Q: What does GGA-PBEsol give for In2Al2As3Sb [Amm2]?
A: The bulk elastic modulus is 59 GPa.

Task: estimate the PBE+D3(BJ) result for zinc selenide [#129].
Answer: bulk elastic modulus 29 GPa
In experiments on ZnSe (zincblende, F-43m), the bulk modulus is 62.4 GPa.

Task: estimate the MACE-MPA-0 (machine-learned potential) result for In2Al3As4P [Imm2].
Answer: bulk elastic modulus 69 GPa

Task: estimate the SevenNet-l3i5 (machine-learned potential) result for Ni4Mn3Al intermetallic [#229].
Answer: bulk elastic modulus 162 GPa

Task: estimate the PET-MAD-S 1.6 (machine-learned potential) result for ordered NbMo0.5W1.5 [#156].
Answer: bulk elastic modulus 185 GPa

Q: What does GGA-PBE give for LuSc3S4 [Pm-3m]?
A: The bulk elastic modulus is 100 GPa.

Q: What does GGA-PBEsol give for Ba2Bi2O2Se3 [#12]?
A: The bulk elastic modulus is 42 GPa.

Q: What does PET-OMat-S (machine-learned potential) give for titanium niobium nitride (Ti2NbN3) [#139]?
A: The bulk elastic modulus is 273 GPa.

Task: estimate the r²SCAN result for NaCl-type indium monotelluride.
Answer: bulk elastic modulus 46 GPa
Experiment gives it a bulk modulus of 69.7 GPa (6-coordinate).

Q: What does MACE-MPA-0 (machine-learned potential) give for WGeSi [#8]?
A: The bulk elastic modulus is 229 GPa.

Task: estimate the MACE-MPA-0 (machine-learned potential) result for IrPtRh2Ni2Al6 [#107].
Answer: bulk elastic modulus 196 GPa

Q: What does vdW-DF-cx give for lanthanum yttrium chloride (LaYCl6) [#174]?
A: The bulk elastic modulus is 42 GPa.